With DFT (PBEsol), we obtain for CrB-type BaPb (Cmcm) a Debye characteristic temperature from elastic data of 136.2 K.

With DFT (PBEsol), we obtain for marcasite iron(II) disulfide a Debye characteristic temperature from elastic data of 727.9 K. Measurements on FeS2 (Pa-3) find a Debye temperature of 645 K (from Debye-type fit to thermal expansion).